Calculated properties

formula; system; theory; remark; result
water-solvated [Cu(CN)(H₂O)₃] complex; "roughly tetrahedral, singlet, ligand bound by 1 C; ligand, in any protonation state: cyanide"; ωB97M-V/SMD//B3LYP-D4 with 12 explicit outer waters; -; total IAO charge of the explicit outer hydration shell 0.09 e
4H-SiC; complex formed by substitutional vanadium on the Si site and an interstitial H atom, 4H polytype, charge 0, Cs symmetry, local vibrational mode: the 3rd highest of 3, in a phonon gap; RPBE at r2SCAN's lattice; its lab check passed, but had no case like this; harmonic vibrational frequency 637 cm⁻¹
V_O in a-In-Ga-Zn-O (In:Ga:Zn = 4:2:3); 168-atom cell, configuration 1, Fermi energy at the conduction band edge, ½O₂ reference; r2SCAN; "a learned potential made the glass; not checked against measurements"; E_form (q = 0, most stable site) 2.92 eV
unsupported (101) nanosheet comprising 5 cationic layers of orthorhombic Pbcn-ZrO₂; 5.0 x 5.6 x 5.2 Å reference cell for hkl, uncovered surfaces; one-shot HSE06 on r2SCAN+rVV10 orbitals and geometries; "not checked against measurements; the Pbcn crystal isn't quite a minimum; the film left that phase as it relaxed, and what it became depends on the search; the k-mesh can miss a band edge"; "IE (higher-E_vac face) 7.74 eV; IP (surface with the lower vacuum level) 6.80 eV; depth of the conduction band minimum below the higher of the two surface vacuum levels 2.71 eV; electron affinity (E_vac − E_C), lower-E_vac surface 1.77 eV; theoretical E_g (counting any surface states) 5.0 eV"